formula; space group; case; theory; remark; result
zincblende ZnO with 8.33% Sr cation substitution; -; stress-free, one quasi-random Zn44Sr4O48 cell; HSE06 on r²SCAN+rVV10 geometries; not checked against measurements; "VBO vs. wurtzite phase, anion-site alignment 0.02 eV; shift of the conduction band minimum from its wurtzite-phase value, referenced to the anions -0.07 eV"
Au_6 cluster on the clean m-HfO₂(1̄11) surface; -; unreacted with the surface; rev-vdW-DF2; "the same calculation in r2SCAN+rVV10 missed its lab check; rests on an intact structure that is metastable against reacting with the surface; the flat form isn't level"; energy of the heaped or upright form less the flat-lying form -0.26 eV
gas-phase reaction BiF3 + NH3 → BiF2(NH2) + HF; -; -; PBE0-D3(BJ); not checked against measurements; "ΔH_rxn at 298 K 53.8 kJ/mol; reaction entropy at 298 K and 1 bar 13 J/(mol K)"
cubic AlSb (aluminium antimonide); F4̄3m; Te dopant on a Sb site, charge +1, no free-carrier scattering, 1e20 defects/cm³; r²SCAN + T-matrix and Boltzmann transport; "this method missed its lab check on dopants that give free carriers; the defect's scattering is probably a little low"; "average phonon-defect scattering rate at 0.5 THz due to force-constant changes only 0.0019 ns⁻¹; average phonon-defect scattering rate at 1 THz due to force-constant changes only 0.037 ns⁻¹; average phonon-defect scattering rate at 1.5 THz due to force-constant changes only 0.63 ns⁻¹; average phonon-defect scattering rate at 2 THz due to force-constant changes only 3.6 ns⁻¹; average phonon-defect scattering rate at 3 THz due to force-constant changes only 2.9 ns⁻¹"
substitutional nitrogen impurity (N_O) in amorphous In-Ga-Zn-O of composition In:Ga:Zn = 1:3:2; -; at an O site originally bonded to Ga at 1.87 Å, Ga at 1.87 Å, Ga at 1.88 Å, Fermi level at the conduction band minimum, against ½N2 and ½O2; HSE06; "a learned potential made the glass; not checked against measurements, and a related check on crystals missed; one site in one model"; "formation energy in charge state +1 6.32 eV; formation energy in charge state -1 3.45 eV"
initially bare CoSi2(111), ending in a Si-Co-Si trilayer, after adsorbing 24.6 H per nm²; -; 1.10 nm² cell; rev-vdW-DF2//r²SCAN+rVV10; a rebuilt layer, which a real surface needn't reach; "work function (WF) 4.73 eV; work function change relative to the unmodified surface -0.57 eV"
reaction Ru(C6H6)(chd)* → Ru(cyclo[CH2CHCHCHCHCH])(C6H6)* + H* on Ru(0001) precovered with 3.8 NH per nm²; -; 1.59 nm² cell, chd: 1,3-cyclohexadiene; r²SCAN+rVV10//rev-vdW-DF2; "the same calculation in rev-vdW-DF2 missed its lab check on clean surfaces' barriers; any barrier to entering the layer is left out"; transition-state energy relative to the gas-phase reactant -0.20 eV
gas-phase dissociative ionization e⁻ + SiH3(SiMe3) → SiH3⁺ + SiMe3 + 2 e⁻; -; -; B2GP-PLYP-D3(BJ)//ωB97X-D3(BJ); not checked against measurements; thermodynamic energy threshold E_thr at 0 K 11.32 eV
elemental silicon-I; -; complex of a substitutional Ge impurity and a F interstitial, charge -1, atom: F with 1 Si at 1.88 Å, part of the defect; PBEsol ΔSCF on r²SCAN geometries; "such values missed their lab check, which had only other elements; one k-point can split like atoms by about 0.3 eV"; F 1s core-level shift with respect to the fluorine interstitial in the +1 charge state -4.25 eV
the second intermediate in the aqueous cleavage of the Si-N bond of Si(NHSiH3)(NH2)2-NH2 (a cluster model of silicon nitride) by acid hydrolysis with H3O⁺; -; "3 further explicit waters, etchant at 1 mol/L, associative path; at this point: adduct"; ωB97M-V/SMD//B3LYP-D4; -; "Si-N Wiberg bond order (bond to the leaving group) 0.39; IAO partial charge of the central Si 1.72 e; IAO atomic charge on the departing N atom -0.77 e; Wiberg bond index of the newly formed Si–O bond 0.56"
amorphous SiOCN with 11 at.% H (Si₄₀O₄₀N₁₈C₁₀H₁₄ model); -; reaction Si-N + HCl → Si-Cl + H-N of one molecule with one Si-N bond, at one 1.72 Å bond picked for a low transition state, with the attacked Si bonded to 1 O and 3 N, and the leaving N to 1 H and 2 Si at angles of 116° and 116° to the bond; r²SCAN+rVV10; "this method missed its lab check on reaction energies; the glass is a bond-switching model; the attacked bond doesn't fully break"; product-state energy with the free molecule plus empty glass as the zero of energy (negative = more stable) -0.55 eV
c-boron monophosphide; -; Ta interstitial; r2SCAN; -; "Bader charge on Ta for defect charge state q = +2 1.31 e; Bader charge on Ta for defect charge state q = +1 1.22 e; Bader charge on Ta for defect charge state q = 0 1.12 e; Bader charge on Ta for defect charge state q = -1 1.09 e"
gas-phase protolysis MoOCl4 + CH3CH(CH3)OH → MoO(CH3CH(CH3)O)Cl3 + HCl; -; -; r²SCAN-D4//ωB97X-D3(BJ); the same calculation in ωB97M-V missed its lab check on transition metals' reaction enthalpies; Δ_rH(298 K) -41.7 kJ/mol
initially unpassivated NiAl(110) with iodine adsorbed to an areal density of 8.7 atoms/nm²; -; removal of one surface atom as AlI3(g), 0.92 nm² cell; RPBE//r²SCAN+rVV10; "not checked against measurements; a rebuilt layer, which a real surface needn't reach; an upper bound"; removal energy at the easiest site found, with any ligands taken from the surface -0.26 eV
α-quartz SiO₂(0001) with a silanol number of 9.7 OH/nm² (all geminal); -; etch step (*O)2Si(OH)2 + HCOOH(g) → (*O)Si(OCHO)(OH)2 + *OH (HCOOH breaking the Si-O back bond), 1.44 nm² cell; r²SCAN+rVV10; -; "d(Si–O) of the new bond in the product 1.67 angstrom; d(O–H) of the new bond in the product 0.98 angstrom"
orthorhombic CaPdSn; Pnma; r2SCAN structure, axes b < a < c; LAK; -; "product of bulk resistivity and electron mean free path for current along a, with constant mean free path 29.0 ×10⁻¹⁶ Ω m²; ρλ along the b axis at constant λ 17.3 ×10⁻¹⁶ Ω m²; ρλ along the c axis at constant λ 17.6 ×10⁻¹⁶ Ω m²; ρλ product (constant mean free path, from the direction-averaged conductivity) 20.2 ×10⁻¹⁶ Ω m²"